Simulation summary

Crystal & Space group & System & Theory & Result \\
\hline
Bi3AsSe3(010) & P21/m & 4.2 Å slab & DFT (r2SCAN) & ionisation energy 5.33 eV \\
Ti2IrSi2(010) & C2/m & 3.9 Å slab & DFT (r2SCAN) & near-Fermi-level density of states (DOS, window half-width ≈ 0.2 eV) 0.943 states/eV per atom \\